First-principles data

According to SOGGA, a neutral Si vacancy (site 2 of 8) in GeSi8C [Imm2] (50-atom cell, from the pure elements) (remark: doubtful: it includes the strain energy of another functional's geometry) has an energy of formation of 1.59 eV.
According to r²SCAN, trigonal potassium silver vanadium chloride K₂AgVCl₆ [#164] has a cell length a of 6.947 Å and a lattice constant c of 6.587 Å.
According to PBEsol+SOC, vanadium incorporated on the aluminum sublattice in Rh2O3(II)-type aluminum(III) oxide (12.5% V) has a net magnetic moment of the simulation cell (spin only) of 1.999 Bohr magnetons, a largest on-site spin moment of 1.814 Bohr magnetons and a maximum on-site orbital magnetic moment (absolute value) of 0.049 Bohr magnetons.
According to r²SCAN, orthorhombic ordered Ba₅As₀.₅P₂.₅ [#38] has a density ρ of 4.598 g/cm3, an average nearest-neighbor distance ⟨dNN⟩ of 3.269 Å, a cell length a of 7.703 Å, a lattice parameter b of 16.16 Å, a lattice constant c of 9.303 Å and an average nearest-neighbor distance around As (CN = 7) of 3.385 Å.
At the PBEsol level, tetragonal Fe-Co-Pt compound Fe₅CoPt₂ [#139] shows a density of electronic states g(E) within roughly 0.4 eV on either side of the Fermi level of 1.170 states/eV per atom, a spin polarization P close to the Fermi level of -26.55 % and a largest on-site spin moment of 2.636 Bohr magnetons.
At the HSE06 level, the (100) surface plane of monoclinic Ta-Nb compound Ta₆Nb [#12] (15.4 Å film) (remark: doubtful: it includes the strain energy of another functional's geometry) shows a γ_surf of 2.72 J m⁻².
At the HSE12 level, orthorhombic Ta-W-Co compound Ta₆W₅Co [#71] shows a density of electronic states g(E) within roughly 0.4 eV on either side of the Fermi level of 0.438 states/eV per atom.
At the r²SCAN level, the (100) surface of TiRhSi [Pnma] (12.4 Å film) shows a γ_surf of 2.52 J m⁻².
According to PBEsol, the point defect Al_Cr in orthorhombic magnesium cobalt chromium sulfide MgCoCrS₄ [#74] (1 in 4) has a net magnetic moment of the simulation cell (spin only) of 9 Bohr magnetons and a largest on-site spin moment of 2.690 Bohr magnetons.
At the HSE06 level, Au2InSb [Pm] shows a theoretical band-gap energy of 0.00 eV.
At the HSE06 level, the point defect Nᵢ⁰ in monoclinic chromium selenide Cr₇Se₈ [#12] (30-atom cell) shows a net magnetic moment of the simulation cell (spin only) of 6.759 Bohr magnetons and a largest on-site spin moment of 3.503 Bohr magnetons.
At the HSE06 level, Li substituting for Sc in wolframite-type ScTaO4 [P2/c] (1 in 4) (remark: doubtful: the run may have ended in a false, metastable or unconverged electronic or spin state) shows a net magnetic moment of the simulation cell (spin only) of 2 Bohr magnetons.
According to r²SCAN, the point defect V_Nb⁰ (site 3 of 5) in monoclinic Ta-Nb compound Ta₂Nb₉ [#12] (33-atom cell) has a density of electronic states g(E) within roughly 0.4 eV on either side of the Fermi level of 1.303 states/eV per atom.
At the LDA level, W substituting for Ge in GeAs2Te4 [R-3m] (1 in 4) (remark: doubtful: the moment doesn't fit the electron count, so bands are partly filled on this k-mesh) shows a net magnetic moment of the simulation cell (spin only) of 2.594 Bohr magnetons and a largest on-site spin moment of 1.716 Bohr magnetons.
At the BLYP level, the point defect Cᵢ⁰ in hexagonal HfZrCSb [#186] (32-atom cell, from the pure elements) (remark: doubtful: it includes the strain energy of another functional's geometry) shows an energy of formation of 2.44 eV.
According to PBEsol, orthorhombic Mg-V-Ru compound MgV₅Ru₆ [#71] has an elastic Debye temperature θD of 481.4 K.
At the r2SCAN+SOC level, the (110) surface plane of tetragonal Nb-Ru compound Nb₅Ru₃ [#123] (9.0 Å film) (remark: doubtful: it includes the strain energy of another functional's geometry) shows a γ_surf of 2.26 J m⁻².
At the B3LYP level, Ba2SrNBi [P2/m] shows a theoretical widest DOS gap near the Fermi level EF of 0.771 eV and a theoretical E_LUMO − E_HOMO of 0.771 eV.
At the r²SCAN level, the point defect P_O (next to 1 Zn) in orthorhombic strontium zinc oxide Sr₂ZnO₃ [#71] (1 in 15) shows a ΔE_sub of 5.46 eV.
According to r2SCAN-L, PtAgBi2 [P-3m1] has a theoretical band-gap energy of 0.00 eV.
At the r2SCAN+D3(BJ)-ATM level, the (010) surface plane of monoclinic calcium metaniobate [#12] (3.8 Å film) shows a γ_surf of 0.93 J m⁻².
At the PBEsol level, a two-dimensional crystal of silver tetrachloroaurate shows an IP of 6.59 eV.
At the PBEsol level, the point defect Nb_Mo⁰ in triclinic titanium molybdenum niobium carbide TiMo₂NbC₄ [#2] (32-atom cell, from the pure elements) shows an energy of formation of -1.12 eV.
According to r2SCAN+SOC, tetragonal Sc-Hf-Zn compound ScHf₂Zn₃ [#123] has a theoretical band-gap energy of 0.00 eV.
At the HSE06+D3 level, a two-dimensional crystal of rhombohedral strontium bismuth oxide SrBi₂O₄ [#166] (1 layer) shows an average nearest-neighbor distance ⟨dNN⟩ of 2.160 Å, a separation of the outermost nuclei along the surface normal of 6.284 Å and a cell length a of 3.952 Å.
At the rMS-RPBEl level, the (101) surface plane of tetragonal cesium bisulfide [#87] (12.0 Å film) shows an IP of 4.31 eV.
According to evGW0@r2SCAN, Se substituting for N (2-fold site) in CaN6 [Fddd] (1 in 36) has a theoretical widest DOS gap near the Fermi level EF of 3.365 eV and a theoretical E_LUMO − E_HOMO of 3.365 eV.
At the PBEsol level, the point defect Pt_Al⁰ (site 2 of 3) in tetragonal Sr-Pt-Pd-Al compound Sr₂Pt₃PdAl₄ [#115] (30-atom cell) shows a density of electronic states g(E) within roughly 0.4 eV on either side of the Fermi level of 0.466 states/eV per atom.
According to PBEsol, the (100) surface plane of orthorhombic hafnium nickel germanide HfNiGe [#62] (6.4 Å film) has a theoretical band-gap energy of 0.00 eV.
According to HSE03, the (101) surface plane of tetragonal Hf-Ni-Sn compound Hf₂Ni₂Sn [#136] (9.7 Å film) (remark: doubtful: it includes the strain energy of another functional's geometry) has a γ_surf of 1.77 J m⁻².
According to MACE-MPA-0 (machine-learned potential), ScMo2Al2In2 [Imm2] has a polycrystalline transverse sound velocity of 2.839 km s⁻¹ and an elastic Debye temperature θD of 357.5 K.
According to HSEsol, the point defect V_Pt⁰ (site 2 of 2) in rhombohedral Ca-Pt compound Ca₄Pt₃ [#166] (28-atom cell) has a density of electronic states g(E) within roughly 0.4 eV on either side of the Fermi level of 0.342 states/eV per atom.